Simulation summary

H-terminated Si₀.₅Ge₀.₅(100)-(2×1) (one H per dimer atom), Cl atom (in Cl3In; bonded to In; one of 2 alike) of reacted InCl3 (inserted into a surface Ge-Si bond), coverage = 0.82/nm2
functional: r²SCAN ΔSCF on r²SCAN+rVV10 geometries
remark: not checked against measurements; one random arrangement of the alloy; other products may be lower
core-level Cl 2p3/2 binding-energy shift (relative to Cl bonded to In in gaseous InCl3): -3.22 eV
initial-state part of the Cl 2p3/2 shift (relative to Cl bonded to In in gaseous InCl3): -1.62 eV
final-state (screening) part of the Cl 2p3/2 shift (relative to Cl bonded to In in gaseous InCl3): -1.60 eV

amorphous In-Ga-Zn oxide (In:Ga:Zn = 1:3:6), O atom (bonded to 1 In, 1 Ga and 1 Zn; 2.86 Å from the defect) at an O vacancy holding one H (charge -1; as H on metal; the missing O was bonded to 2 Ga and 1 Zn; nearest metals Ga at 1.7 Å, Zn at 1.9 Å, Ga at 2.5 Å, Zn at 3.2 Å and Ga at 3.3 Å)
functional: r2SCAN
remark: not checked against measurements; a learned potential made the glass; it may ionize in a larger cell; metals trap two of the electrons, and in HSE06 such forms are almost never as stable as charge +1; without the cell's charged background, about 0.2 eV higher per unit of positive charge; with the core hole its sign may differ
initial-state O 1s binding-energy shift (relative to its element's mean in the defect-free film): -0.46 eV
initial-state O 1s binding-energy shift (relative to the same atom without the defect): -0.26 eV

W5Si3 (space group I4/mcm), W5Si3-type structure, in shear on (110) along [001], other stresses relaxed
functional: PBEsol
true shear stress (at 21% shear strain): 14.9 GPa
true shear stress (at 24.5% shear strain): 15.8 GPa
true shear stress (at 26.2% shear strain): 15.8 GPa
true shear stress (at 28% shear strain): -0.71 GPa

amorphous In-Ga-Zn oxide (In:Ga:Zn = 5:1:6), O atom (bonded to 1 In and 3 Zn; 3.04 Å from the defect) at interstitial H (charge +1; as a hydroxyl; nearest metals Zn at 2.5 Å, Zn at 2.5 Å, Zn at 2.5 Å, Zn at 2.6 Å and Zn at 2.8 Å)
functional: HSE06 on r²SCAN geometries
remark: such values missed their lab check; a learned potential made the glass; includes a lasting rearrangement of the glass
quadrupole coupling C_Q of ¹⁷O: -1.36 MHz